SevenNet-0 (machine-learned potential) predicts that cubic MnIrCoPb in F-43m (P = 12 GPa) has a lowest optical-branch frequency at the BZ center (negative for an imaginary mode) of 118.1 cm^-1.
r2SCAN predicts that delafossite ScCuO2 in R-3m (uniaxial [1-100] strain of -2.4%) (remark: without LO-TO splitting) has a top zone-centre optical mode of 704 cm^-1.